First-principles data

rVV10 gives C6H9N3S2 in P21 (under biaxial strain of -3% in the (001) plane) a unit-cell parameter a of 5.877 Å, a cell length b of 7.190 Å, a c-axis lattice parameter of 10.32 Å, a theoretical density of 1.428 g/cm³, a mean nearest-neighbour distance of 1.186 Å and a min. C–1NN distance of 1.084 Å.

r²SCAN+SOC gives CaGeTe2 in P4/mmm an electron effective mass of 0.08 m₀.

evGW0@r²SCAN predicts that perovskite CdTiO3 in Pnma (+1.6% uniaxial deformation along [001]) has an energy at which optical absorption first reaches 10 per micrometre of 4.192 eV, a power reflection coefficient at 589 nm of 17.09 %, a real refractive index (589 nm) of 2.409, an absorption index k at 589 nm of 0.000, a real refractive index (193 nm) of 1.670 and an absorption index k at 193 nm of 1.327.

PBEsol gives CuV3O8 in C2/m (under biaxial strain of +1% in the (010) plane) a DOS near EF (about ±0.4 eV) of 0.352 states/eV per atom and a maximum atom-resolved spin moment of 0.156 Bohr magnetons.